First-principles data

Ta (space group Im3̄m), Cr solute substituting for Ta at the screw dislocation with Burgers vector 1/2⟨111⟩, slip vector 1/2⟨111⟩, line sense along ⟨111⟩, one defect per 8.5 Å of dislocation length / PBEsol / shortest interatomic distance to Cr in the bulk crystal 2.75 Å / Lowdin charge of Cr, bulk 0.34 e